Computed values

YAu$_4$ intermetallic [#12], (110) facet, 10.6 Å thick by DFT-LDA → work function 4.94 eV
Rh2NiAl [Fm-3m], (110) surface, 6.2 Å film by GGA-PBEsol → work function 5.00 eV
Pd2Sn [P-62m], (10-10) surface, 6.4 Å film by GGA-PBEsol → work function 4.68 eV
ScAg$_4$ intermetallic [#87], (110) facet, 13.8 Å thick by HSE03 → work function 4.16 eV
ZrTiCu intermetallic [#129], (100) facet, 7.6 Å thick by HISS → work function 3.34 eV
MgZrRhIn intermetallic [#216], (110) facet, 7.0 Å thick by r²SCAN → work function 3.87 eV
TaWCo$_4$ intermetallic [#164], (10$\bar{1}$0) facet, 12.1 Å thick by r²SCAN → work function 4.33 eV
Ag$_5$In$_2$Sn$_2$ intermetallic [#2], (010) facet, 15.2 Å thick by r²SCAN → work function 4.09 eV
MgCu5 [C2/m], (100) surface, 7.8 Å film by SG4 → work function 4.41 eV
SrLa$_5$In$_6$ intermetallic [#71], (001) facet, 8.3 Å thick by GGA-PBEsol → work function 3.33 eV
D019 Ti$_3$Sn, (10$\bar{1}$1) facet, 6.9 Å thick by HISS → work function 3.43 eV
manganese cobalt sulfide (MnCoS$_2$) [#115], two-dimensional crystal, 2-layer stack by TM → work function 4.89 eV
SrIn$_2$Bi intermetallic [#59], (100) facet, 9.7 Å thick by DFT-LDA → work function 3.74 eV
Fe$_2$NiGa inverse Heusler alloy, (110) facet, 8.0 Å thick by N12 → work function 4.43 eV
Sc2SbBi [Pbcm], (010) surface, 10.8 Å film by GGA-PBEsol → work function 4.62 eV
GaBi$_2$ intermetallic [#139], (110) facet, 13.2 Å thick by HSE → work function 3.98 eV